First-principles data

Q: What does PBEsol on rescaled r2SCAN geometries give for a freestanding 0.49 nm (100) film of PtAl2 (platinum dialuminide) (space group Fm-3m, no. 225) (3 atomic layers, symmetric Al termination) (remark: not checked against measurements)?
A: The energy per atom relative to the bulk crystal at 0 K (excess atoms referenced to Al metal) is 0.641 eV/atom and the E_excess/A_nominal at 0 K (surplus atoms vs. metallic Al) is 1.48 J/m².

Q: What does r2SCAN+rVV10 on rev-vdW-DF2 geometries give for an ordered monolayer of the alkyne C6H10 (R-C≡CH → RCC* + ½ H2, R = butyl) on clean Pt(111) single-crystal surface (surface density 3.75 molecules per nm², 1 in each cell) (remark: this kind of calculation missed its lab check; such changes were mostly too negative)?
A: The overlayer-induced change in work function ΔW is -2.36 eV.

Q: What does LDA on r2SCAN+rVV10 geometries give for a vacuum-separated HfO2 (201) slab containing 8 cation planes and constructed from the antipolar orthorhombic structure (space group Pbca) (3 adsorbed H2O per face per 74 Å² surface unit cell, indices based on a 10.0 × 5.2 × 5.0 Å unit cell) (remark: not checked against measurements)?
A: The energy above the monoclinic bulk (space group P21/c), with H2O referenced to the free molecule at 0 K is 170.1 meV per cation and the E(parent bulk) − E(monoclinic P21/c bulk) is 28.9 meV per cation.

Task: estimate the PBEsol ΔSCF on r2SCAN+rVV10 geometries result for a C atom (in C9H21O3Ti; bonded to H, O and 2 C; one of 3 alike) of the adsorbed product of the step Si-H* + Ti(OiPr)4 → Si-Ti(OiPr)3* + iPrOH on Si0.5Ge0.5(100)(2×1) surface with one hydrogen atom bonded to each end of every dimer (at a coverage of 0.82/nm²) (remark: not checked against measurements; one random arrangement of the alloy; the product may have lower forms).
Answer: core-level C 1s binding-energy shift (relative to C bonded to H, O and 2 C in gaseous Ti(OiPr)4) -0.42 eV

Task: estimate the rev-vdW-DF2 result for Si2H6* dissociation to SiH3SiH2* and H* on the Ni/Si-terminated NiSi(111) surface at a preadsorbed PF3 coverage of 2.6 nm⁻² (1.16 nm² of surface per periodic cell) (remark: the layer rearranges into a higher form than its reference, and a lower one may exist).
Answer: Si–H distance in the transition state, breaking bond 1.95 Å, modulus of the imaginary harmonic frequency of the transition structure on a rigid slab 343 1/cm, q_Bader(ads) at the TS -0.08 e and ZPE correction to the forward barrier -0.08 eV

Q: What does optB88-vdW//rev-vdW-DF2 give for the reaction Al(hfac)(CH3)2* → Al(hfac)(CH3)* + CH3* on Rh(111) (hfac: hexafluoroacetylacetonate) (remark: the same calculation in rev-vdW-DF2 missed its lab check; a bond is so stretched that an adsorbate may be little more than its pieces)?
A: The activation barrier relative to the adsorbed reactant is 0.10 eV.

Q: What does PW6B95-D3(BJ)//ωB97X-D3(BJ) give for the gas-phase protolysis NbH3Cp2 + CH3OH → NbH2(CH3O)Cp2 + H2 (remark: the same calculation in ωB97M-V missed its lab check on activation energies)?
A: The enthalpy of the singlet transition state relative to the separated reactants at 298 K is 134.9 kJ/mol.

Task: estimate the harmonic transition-state theory on rev-vdW-DF2 result for the splitting of surface-bound WOCl4 into adsorbed WOCl3 and one chlorine adatom on the silicon-terminated (112) face of tetragonal WSi2 precovered with 7.2 hydrogen atoms per square nanometer (1.24 nm² of surface per periodic cell) (remark: this method missed its lab check on clean surfaces' barriers; the layer rearranges into a higher form than its reference, and a lower one may exist; any barrier to entering the layer is left out; DFT didn't follow the whole path; may be too fast, as any rise to the separated fragments isn't counted).
Answer: log10 of the reactive sticking probability at 300 °C, assuming no blocking by the layer 0.0

Task: estimate the HSE06 on r2SCAN geometries result for a Ga atom (bonded to 4 O; 3.05 Å from the defect) at interstitial H (charge +1; as a hydroxyl; nearest metals Ga at 2.3 Å, Zn at 2.6 Å, Zn at 2.6 Å, Ga at 3.1 Å and Zn at 3.1 Å) in amorphous Ga-Zn oxide (Ga:Zn = 2:1) (remark: such values missed their lab check; a learned potential made the glass).
Answer: C_Q(⁷¹Ga) 12.2 MHz

Q: What does optB88-vdW//rev-vdW-DF2 give for the reaction AlH3(N(CH3)3)* → AlH2(N(CH3)3)* + H* on Al-terminated θ-CuAl2(001) precovered with 21.9 Cu per nm² (1.46 nm² cell) (remark: the same calculation in rev-vdW-DF2 missed its lab check on clean surfaces' barriers; the surface itself rearranges; the layer rearranges into a lower form than its reference; an adsorbed state may be short-lived; it may split as it lands; the layer has a lower arrangement that the search missed; counts from the reactant's rearranged layer; the layer is metastable)?
A: The activation barrier relative to the adsorbed reactant is 0.08 eV.

Task: estimate the HSE06 on r2SCAN geometries result for an In atom (bonded to 5 O at 2.11 to 2.28 Å) in amorphous In-Ga oxide (In:Ga = 2:1) (defect-free, quenched sample 4) (remark: such values missed their lab check, which had only other elements; a learned potential made the glass).
Answer: nuclear quadrupole interaction constant C_Q(¹¹⁵In) 213 MHz

Task: estimate the DD-PBE0 on HSE06 geometries result for In at the Ga position next to a N-site vacancy (InGa–VN) in GaN (gallium mononitride) (charge 0, spin 1/2, about Cs symmetry, nucleus: Ga with 3 N at 1.93 to 1.97 Å, 3.32 Å from the atom with the most spin, mean of 2 alike) (remark: the isotropic part lacks core polarization).
Answer: isotropic hf interaction constant a of ⁶⁹Ga 572 MHz and Ga-69 dipolar hyperfine constant A_dip (A∥ = A_iso + 2A_dip) 25.9 MHz

Task: estimate the r²SCAN result for the (111) surface of InAs (space group F-43m) (21.2 Å slab, relaxed in the 1×1 cell, cut between atomic planes 2.65 Å apart, with In outermost on one side and As on the other, on the side cut with As outermost, for the outermost As atom) (remark: may depend on the slab's thickness).
Answer: out-of-plane displacement Δz from the bulk site (positive outward) 0.00 Å, lateral atomic relaxation from the bulk-truncated position 0.00 Å, Bader effective charge Q -0.62 e, minimum As-In distance 2.628 Å and atomic moment μ_at 0.31 Bohr magnetons

Q: What does HSE06-D3(BJ)//r2SCAN+rVV10 give for the reaction Hf(acac)2* + F* + Hacac(g) → Hf(acac)3* + HF(g) at a top Hf atom (originally bonded to 6 F) on HfF4 (-111) (simulation cell with a 1.78 nm² cross-section parallel to the surface) (remark: not checked against measurements; a state may be metastable)?
A: The ΔE_rxn for the ligand-uptake step is 0.58 eV.

Q: What does RPBE on r2SCAN geometries give for dissolved Ni in Mo3Si (space group Pm-3n) (rich limits set by the pure elements or spontaneous vacancies, ignoring other compounds) (remark: not checked against measurements)?
A: The Mo-rich equilibrium activation enthalpy of interstitial diffusion, with its most stable site as the zero of energy is 5.09 eV and the Si-rich equilibrium activation enthalpy of interstitial diffusion, with its most stable site as the zero of energy is 4.20 eV.

Q: What does rev-vdW-DF2//r2SCAN+rVV10 give for the reaction H(g) + SiH2Cl* → SiH2* + HCl(g) (abstraction by a radical) at a surface C atom on otherwise H-passivated C(110) diamond surface (neighbouring C capped by H, 1.07 nm² simulation cell) (remark: not checked against measurements)?
A: The adsorption energy before reaction (negative if bound) is -0.12 eV, the reaction energy from separated reactants to separated products is -0.18 eV, the reaction energy from separated reactants to adsorbed products, before desorption is -0.35 eV and the energy needed to release the adsorbed product into the gas phase is 0.16 eV.